DFT results

formula, symmetry, functional, remark, result
ordered Zr0.2Ti0.8Se2, P-3m1, r2SCAN+D3(BJ), -, density of states within about 0.4 eV of the Fermi level 0.288 states/eV per atom; shear modulus (Hill average) 25.15 GPa; Young's modulus (Hill average) 61.15 GPa; elastic constant C11 118.0 GPa; elastic constant C12 25.30 GPa; elastic constant C13 13.19 GPa
MnSTe, P-6m2, DFT-LDA, not the ground state, net moment 0.84 μB/atom